SnGeTe2 (space group Cm, No. 8), aluminum replacing tin (AlSn), on 1 of 9 sublattice sites
functional: LAK
remark: doubtful: it includes the strain energy of another functional's geometry
substitutional energy: 0.66 eV